Simulation summary

An O atom (neighbours Ga at 1.87 Å (which has 4 O), Ga at 1.89 Å (4 O), Ga at 1.91 Å (4 O)) in a-GaZnO (Ga:Zn = 5:1) (defect-free, quenched sample 6) was studied in HSE06 ΔSCF on r2SCAN geometries (remark: not checked against measurements; a learned potential made the glass), where its O 1s core-level shift (CLS) from the mean O binding energy in the pristine film equals 0.88 eV.